Computed values

optB88-vdW predicts that GeF4 in I4/mmm (at 2 GPa) has a directional harmonic mean hole mass ⟨1/mh*⟩⁻¹ of 2.547 mₑ. SCAN predicts that ordered Hf0.25Ti0.75O2 in P2 has a directional harmonic mean hole mass ⟨1/mh*⟩⁻¹ of 1.488 mₑ. mBJ gives Ba2ZrSnO6 in P4/mmm (-2.4% biaxial strain in the (001) plane) (remark: doubtful) a directional harmonic mean hole mass ⟨1/mh*⟩⁻¹ of 1.808 mₑ. DFT-PBEsol predicts that gaspéite (NiCO3) (remark: doubtful) has a directional harmonic mean hole mass ⟨1/mh*⟩⁻¹ of 3.061 mₑ. DFT-PBEsol gives KCsClI in P4/mmm (at 2 GPa) (remark: doubtful) a directional harmonic mean hole mass ⟨1/mh*⟩⁻¹ of 0.768 mₑ. DFT (LDA) gives ordered In0.75Ga0.25Se0.625S0.375 in Pm (-1.6% biaxial strain in the (001) plane) a directional harmonic mean hole mass ⟨1/mh*⟩⁻¹ of 0.213 mₑ, an E_strained − E_unstrained of 4.018 meV atom⁻¹ and a mean in-plane stress (negative in compression) of -1.572 GPa. DFT-PBEsol predicts that GeSi2N4 in P21/m (at 15 GPa) has a directional harmonic mean hole mass ⟨1/mh*⟩⁻¹ of 1.091 mₑ. DFT-PBEsol predicts that TaNbO5 in P21/m (+0.8% biaxial strain in the (001) plane) has a directional harmonic mean hole mass ⟨1/mh*⟩⁻¹ of 2.281 mₑ.